Relaxed structures from a DFT study of the aqueous cleavage of the Si-N bond of Si(OH)3-NHSiH3 (a cluster model of silicon nitride) by HF2⁻; 2 further explicit waters

They can include metastable forms and fragments. Learned potentials proposed many of the starting structures.

The reactants' complex (2 F, 12 H, 1 N, 5 O and 2 Si atoms, charge -1, singlet), relaxed in B3LYP-D4 in a continuum of water:
22
pbc="F F F"
O -1.147 -0.518 -1.709
Si -0.806 -0.467 -0.105
O 0.56 -1.307 0.244
O -0.665 1.093 0.393
N -2.066 -1.259 0.734
Si -1.938 -2.457 1.977
F 3.07 2.099 -0.343
F 0.942 2.65 -1.029
O 0.105 1.38 -3.211
O 2.719 -0.057 1.258
H -0.718 0.155 -2.298
H 1.339 -0.828 0.632
H -0.081 1.703 -0.122
H -3.019 -1.01 0.467
H -1.413 -3.756 1.478
H -3.298 -2.683 2.526
H -1.039 -2.016 3.074
H 2.094 2.365 -0.67
H -0.518 1.947 -3.69
H 0.448 1.94 -2.472
H 2.885 0.747 0.714
H 2.547 0.278 2.151

The products' complex (2 F, 12 H, 1 N, 5 O and 2 Si atoms, charge -1, singlet), relaxed in B3LYP-D4 in a continuum of water:
22
pbc="F F F"
O -0.197 1.602 0.107
Si 0.834 1.35 -1.121
O 0.133 1.7 -2.546
O 1.559 -0.093 -1.057
N -0.026 -0.207 2.118
Si 1.355 0.065 3.144
F 2.024 2.445 -1.036
F 0.335 -2.011 -0.07
O -2.027 -1.456 -0.927
O -1.802 -0.024 -3.216
H -0.151 0.982 0.906
H -1.898 -0.584 -2.399
H 1.069 -0.9 -0.657
H -0.928 -0.267 2.596
H 1.099 1.283 3.95
H 2.53 0.276 2.264
H 1.662 -1.055 4.075
H -2.405 -0.864 -0.259
H -1.115 -1.69 -0.578
H 0.056 -1.001 1.462
H -0.592 1.084 -2.846
H -1.515 -0.636 -3.911

An intermediate (2 F, 12 H, 1 N, 5 O and 2 Si atoms, charge -1, singlet), relaxed in B3LYP-D4 in a continuum of water:
22
pbc="F F F"
O 1.083 2.223 1.121
Si 0.281 0.793 0.739
O 0.959 0.904 -0.893
O 1.124 -0.657 1.026
N -1.359 0.746 0.17
Si -2.787 0.594 1.12
F -0.345 0.708 2.392
F 3.298 1.147 -1.259
O 1.168 -2.717 -0.73
O 0.139 -1.074 -2.654
H 0.952 2.487 2.042
H 2.266 1.037 -1.084
H 0.961 -1.011 1.912
H -1.502 0.83 -0.834
H -2.844 -0.656 1.924
H -3.937 0.561 0.173
H -3.025 1.728 2.053
H 2.092 -2.945 -0.91
H 0.471 -1.774 -2.038
H 1.206 -1.976 -0.07
H -0.823 -1.184 -2.665
H 0.624 0.236 -1.535

An intermediate (2 F, 12 H, 1 N, 5 O and 2 Si atoms, charge -1, singlet), relaxed in B3LYP-D4 in a continuum of water:
22
pbc="F F F"
O -0.985 1.311 -0.92
Si 0.588 0.786 -1.21
O 1.902 1.747 -0.821
O 0.848 -0.76 -1.726
N 0.589 0.273 0.709
Si -0.026 1.499 1.871
F 0.545 1.368 -2.817
F -0.892 -1.98 1.315
O -2.744 -0.816 -0.132
O 0.935 -2.99 -0.132
H -1.392 1.764 -1.673
H 2.238 2.262 -1.568
H 0.912 -1.525 -1.104
H 1.553 0.018 0.952
H -1.479 1.296 2.021
H 0.285 2.858 1.389
H 0.653 1.262 3.166
H -2.089 -1.305 0.433
H -2.235 -0.04 -0.439
H 0.031 -0.599 0.877
H 0.59 -3.728 -0.656
H 0.176 -2.701 0.463
